Compound  Symmetry  Case  Method  Result
Hf4CN  Cmmm  (1 0 0) surface, 3.8 Å thick  PBEsol  mean nearest-neighbour distance 2.185 Å; film thickness (nucleus to nucleus) 2.788 Å; shortest interatomic distance 2.150 Å
TiSi2  -  (001) thin film, ≈7 Å thick, Si → Sn substitution at the outermost Si sites  PBEsol  mean nearest-neighbour distance 2.572 Å; thickness t measured between outermost atomic centres 6.407 Å; d_NN between a substituted site and the rest of the film 2.759 Å